Calculated properties

formula, space group, system, method, result
K3Bi2V3O12, C2/c, -, HSE06, theoretical least direct gap 4.17 eV; theoretical band gap with spin-orbit coupling 3.81 eV
CoPtGe2, P21/m, -, r2SCAN, volume 15 Å³ per atom
RbHf7Nb2N10, R-3m, -, r2SCAN, density 11.30 g/cm³; energy above competing phases 74 meV/atom; cohesive energy 6.93 eV/atom; states at Fermi level 0.25 per eV per atom
Re25Ga4, I-43m, -, r2SCAN, bulk modulus 329 GPa
Ga5SbAs4, P21, -, r2SCAN+rVV10, formation energy -0.4 eV per atom
VAlGe, Fdd2, -, r2SCAN+rVV10, density 5.79 g/cm³; energy above competing phases 35 meV/atom; cohesive energy 4.52 eV/atom; states at Fermi level 0.30 per eV per atom
AuSbTe, Pnma, -, r2SCAN, theoretical band gap 0.0 eV
CuMgBeAlS4, Pc, -, DD-RSH-CAM with spin-orbit coupling, theoretical band gap 5.0 eV
Ba2Sr2Be2(CN2)3N2, P4/mbm, -, r2SCAN, density 4.23 g/cm³; energy above competing phases 29 meV/atom; cohesive energy 5.50 eV/atom
BaSr2La2YTe6, P-3m1, -, r2SCAN+rVV10, theoretical band gap 0.0 eV
Ag16PbMg7Ge8Se32, P1, -, HSEsol, volume 25 Å³ per atom
SrRuIn4, Pmma, (0 0 1) face, r2SCAN, surface energy 0.7 J/m²
Cs3Sc6S10, Pm, -, r2SCAN+rVV10, bulk modulus 43 GPa
Sc3Hf3Hg2PbB8N, P3m1, -, r2SCAN, flatness of the equilibrium shape 5.06; share of the equilibrium shape on its main form of face 72 %; mean surface energy of the equilibrium shape 0.89 J/m²; formation energy of a 5 nm particle -0.782 eV per atom
ScHf2Ti6N11, C2/m, -, PBEsol, shear modulus 143 GPa; Young's modulus 355 GPa
Al32AsP31, Pm, -, r2SCAN, formation energy -0.7 eV per atom